{"compound": "PZT 50/50", "space_group": "No. 107", "method": "DFT-LDA", "formation energy per atom [eV/atom]": -2.66}
{"compound": "Ga3Al2As2Sb3", "space_group": "No. 44", "method": "GGA-PBE", "calculated Eg [eV]": 0.34}